{"compound": "Au2Ag8InSb", "space_group": "C2/m", "method": "DFT-r2SCAN", "frequency of the highest optical mode at Γ in the computed cell [cm^-1]": 153.3}
{"compound": "Bi2O2Se", "space_group": "Immm", "system": "on the lattice of Bi2O2S", "method": "DFT-PBEsol", "frequency of the highest optical mode at Γ in the computed cell [cm^-1]": 520.7}
{"compound": "FrAu3SeS", "space_group": "Cm", "method": "DFT-r2SCAN", "frequency of the highest optical mode at Γ in the computed cell [cm^-1]": 326.2, "FrAu3Se2–FrAu3S2 mixing energy (P-3m1 endmembers as reference) [meV per atom]": 2.41}
{"compound": "Mn4Ru2AlGa5", "space_group": "I4mm", "method": "PET-OMat-S (machine-learned potential)", "remark": "not the ground state; doubtful: it relaxed to a cell whose proportions differ from the given one's by over 8%", "frequency of the highest optical mode at Γ in the computed cell [cm^-1]": 309.0, "Mn2RuAl3–Mn2RuGa3 mixing energy (P4/mmm endmembers as reference) [meV per atom]": -5.711}